Calculated properties

[r²SCAN] In5PAs2Sb2 (C2/m): shortest Sb–neighbor distance in the first coordination shell = 2.975 angstrom, longest Sb–neighbour distance in the first coordination sphere = 3.113 angstrom
[r²SCAN+D3(BJ)] Bi₃SbS₃Te₃ (Pm): shortest Sb–neighbor distance in the first coordination shell = 2.694 angstrom, longest Sb–neighbour distance in the first coordination sphere = 2.971 angstrom
[HSE06] In2AlGaP2Sb2 (Cm): shortest Sb–neighbor distance in the first coordination shell = 2.636 angstrom, longest Sb–neighbour distance in the first coordination sphere = 2.831 angstrom
[r²SCAN] In₄Sb₃P (Cm): shortest Sb–neighbor distance in the first coordination shell = 2.780 angstrom, longest Sb–neighbour distance in the first coordination sphere = 2.859 angstrom
[r²SCAN] K₂ScSbTe₃S (Pm): shortest Sb–neighbor distance in the first coordination shell = 2.897 angstrom, longest Sb–neighbour distance in the first coordination sphere = 3.200 angstrom
[r²SCAN] InSb (Cmcm), +1.2% biaxial strain in the (010) plane (remark: doubtful: the k-mesh, or the interpolation on it, may be too coarse): shortest Sb–neighbor distance in the first coordination shell = 2.854 angstrom
[HSE06] In₃Ga₂P₄Sb (Cm): shortest Sb–neighbor distance in the first coordination shell = 2.614 angstrom, longest Sb–neighbour distance in the first coordination sphere = 2.800 angstrom
[r²SCAN] Sc6Bi2SbS3 (C2/m): shortest Sb–neighbor distance in the first coordination shell = 2.913 angstrom, longest Sb–neighbour distance in the first coordination sphere = 2.914 angstrom
[r²SCAN] SbNO (Cc): shortest Sb–neighbor distance in the first coordination shell = 1.926 angstrom, longest Sb–neighbour distance in the first coordination sphere = 1.941 angstrom
[GGA-PBEsol] TlSbF₆ (C2/m): shortest Sb–neighbor distance in the first coordination shell = 1.906 angstrom, longest Sb–neighbour distance in the first coordination sphere = 1.911 angstrom